First-principles data

BN [F4̄3m], Si replacing B at a full screw dislocation, Burgers vector 1/2⟨110⟩, line along ⟨110⟩, lowest core structure found, one defect per 10.2 Å of line
functional: r2SCAN
d_NN(Si), bulk, q = +1: 1.68 Å
Löwdin partial charge of Si in the bulk for the +1 charge state: 1.62 e

GaP [F4̄3m], Si_Ga substitutional defect at a 90° Shockley partial with P core, Burgers vector 1/6⟨112⟩, line along ⟨110⟩, glide plane (111), core structure: glide set, with the double-period reconstruction, one defect per 15.4 Å of line
functional: r2SCAN
shortest interatomic distance to Si at the core in charge state -1: 2.18 Å
Löwdin charge on Si at the dislocation core in charge state -1: 0.47 e
lowest-energy site to core center distance (q = -1): 2.6 Å
percentage excess in Voronoi volume, in the pristine core, at its preferred site in charge state -1: -0.4 %